| compound | case | functional | remark | lower limit of log10 of the uptake-rate ratio Ru(0001)/SiO₂ at 150 °C | lower limit of log10 of the uptake-rate ratio Ru(0001)/SiO₂ at 250 °C | lower limit of log10 of the uptake-rate ratio Ru(0001)/SiO₂ at 350 °C | orders of magnitude by which uptake on Ru(0001) is faster than on SiO₂ at 150 °C, upper limit | orders of magnitude by which uptake on Ru(0001) is faster than on SiO₂ at 250 °C, upper limit | orders of magnitude by which uptake on Ru(0001) is faster than on SiO₂ at 350 °C, upper limit |
|---|---|---|---|---|---|---|---|---|---|
| bare Ru(0001) versus amorphous SiO2 with 4.1 OH per nm² | initial uptake of RuO4 after the inhibitor hexafluoroacetylacetone (enol) (100 Pa; a full layer wherever it stays), precursor at 10 Pa | transition-state theory on optB88-vdW//r2SCAN+rVV10 (no better than guessing on published processes) | r2SCAN+rVV10 missed its lab check on sticking probabilities; first steps on ideal surfaces, not a film's selectivity; one patch of a glass that a learned potential made; the limits are for a further step that takes 1 s or no time; the slab has a lower form; this approach missed its lab check on selectivity; uptake on Ru(0001) is rough | 3.1 | 2.7 | 2.4 | 15.2 | 14.7 | 14.4 |